* monoclinic Fe1 Se2 Tl1 (C2/m), -2% strain applied along the [010] axis: HSE03 (remark: not the ground state; doubtful) calculated energy gap 0.0 eV; vs expt.: unstrained Fe1 Se2 Tl1 (C2/m): band gap 0.68 eV (electrical conductivity vs temperature)
* Co6Al5Ga3 (Pm): HSE03 calculated energy gap 0.0 eV
* rhombohedral Al5 As1 In2 P6 (R3m), under biaxial strain of +1.5% in the (11-20) plane, other dimensions fixed: HSE06 calculated energy gap 2.0 eV
* tetragonal Na3 Nb1 O8 (I-42m): evGW@r²SCAN calculated energy gap 7.1 eV
* monoclinic Ni6 Rh3 Ta1 V2 (C2/m), (100) biaxial strain, ε = +4.5%: HSE06 calculated energy gap 0.0 eV
* monoclinic C28H16N2 (C2/c), under 4.5 GPa: non-SCC DFTB+LJ (tight binding) calculated energy gap 1.7 eV
* monoclinic Mo2 Nb3 W6 (C2/m), in the unit cell of V3W6Mo2: HSEsol calculated energy gap 0.0 eV
* monoclinic C10H10I2N2Pd (C2/m): r²SCAN+rVV10 calculated energy gap 1.9 eV
* mu-Nb6Fe7: r²SCAN+rVV10 calculated energy gap 0.0 eV
* trigonal Cr2 In1 Lu1 O8 (P-3m1): DSH calculated energy gap 3.0 eV
* tetragonal Se2 Sr2 Te1 (I4/mmm), under 2 GPa: WC calculated energy gap 0.7 eV
* orthorhombic Ir1 Mo1 Rh1 Ta1 (Pmmm): LDA calculated energy gap 0.0 eV